DFT results

[r2SCAN] Si on C's site near the interface of nitrided SiO2 on 4H-SiC(11-20), 5.3 Å into the 4H-SiC from interface 2, at a site bonded to 4 Si (remark: one site in one model; the same calculation in HSE06 missed its lab check): effective U for charge state +1 = 0.40 eV
[HISS] interstitial H near the SiO2/GaN(1-100) interface, 0.1 Å from interface 1 in a-SiO2, bonded to 1 O for q = +1 and to 1 Si for q = -1 (remark: one site in one model; the H stays a proton, with its electrons on the stack's own atoms; its depth differs with its charge; the same calculation in HSE06 missed its lab check): effective U for charge state 0 = -0.90 eV
[HSE06] interstitial H near the a-La2O3/a-SiO2 interface, 2.4 Å from interface 1 in a-SiO2, bonded to 1 O for q = +1 and to 1 Si for q = -1 (remark: one site in one model; includes a wider rearrangement of the stack; not converged with the cell's size; this method missed its lab check): effective U for charge state 0 = -2.12 eV
[HSE06] interstitial-type O defect near the interface of a monoclinic HfO2(001) layer on non-crystalline SiO2, 6.3 Å into the monoclinic HfO2 from interface 1, bonded to 3 Hf + 1 O at charge +2, bonded to 3 Hf at charge -2 (remark: one site in one model; this method missed its lab check): effective U for charge state +1 = -0.62 eV, effective U for charge state 0 = 1.45 eV
[HSE06] interstitial O in the SiO2/Si(001) interface region, 0.4 Å into Si, measured from interface 1, 2 Si bonds (q = +2), 2 Si bonds (q = -2) (remark: one site in one model; includes a wider rearrangement of the stack; its rebonding leaves an atom further out short of a bond; the defect moves or rebonds away from this site; this method missed its lab check): effective U for charge state -1 = -2.01 eV
[r2SCAN] O_i near the SiO2/Si-strained Si0.75Ge0.25(001) interface, 0.8 Å into the Si0.75Ge0.25 from interface 2, 2 Si neighbours at charge 0, 2 Si at charge -2 (remark: one site in one model; its rebonding leaves an atom further out short of a bond; the same calculation in HSE06 missed its lab check): effective U for charge state -1 = -4.07 eV
[TASK] S on O's site near the interface of amorphous HfO2 on monolayer MoS2, 1.4 Å into the amorphous HfO2 from interface 2, at a site bonded to 3 Hf (remark: one site in one model; includes a wider rearrangement of the stack; not converged with the cell's size; an unsure charge correction; its depth differs with its charge; the same calculation in HSE06 missed its lab check): effective U for charge state +5 = -0.95 eV
[TASK] an Al vacancy near the interface of pseudomorphic Al0.25Ga0.75N on GaN(0001), 1.6 Å into the Al0.25Ga0.75N from interface 1, the Ga face, (0001), of GaN against Al0.25Ga0.75N, at a site bonded to 4 N (remark: one site in one model; the same calculation in HSE06 missed its lab check): effective U for charge state -1 = 0.38 eV, effective U for charge state -2 = 0.36 eV
[HISS] C interstitial near the Al2O3/4H-SiC(0001) interface, a-Al2O3 on 4H-SiC(0001), Si face, interface 1, 3.1 Å into the Al2O3, neighbours 1 Al, 2 O at q = +2, 4 Al at q = -4 (remark: one site in one model; includes a wider rearrangement of the stack; its depth differs with its charge; the same calculation in HSE06 missed its lab check): effective U for charge state -1 = 0.30 eV
[HISS] H_i near the interface between amorphous Al2O3 and β-Ga2O3(-201), 0.2 Å into the β-Ga2O3 from interface 1, bonded to 1 O at charge +1, bonded to 3 Al at charge -1 (remark: one site in one model; includes a wider rearrangement of the stack; not converged with the cell's size; the same calculation in HSE06 missed its lab check): effective U for charge state 0 = -3.24 eV
[TASK] an O vacancy near the interface of HfO2 on GaAs(110), 0.0 Å into the GaAs from interface 1, the upper (110) face of GaAs against HfO2, at a site bonded to 1 Ga + 1 Hf (remark: one site in one model; the same calculation in HSE06 missed its lab check): effective U for charge state +1 = -0.11 eV, effective U for charge state 0 = 1.39 eV, effective U for charge state -1 = 0.12 eV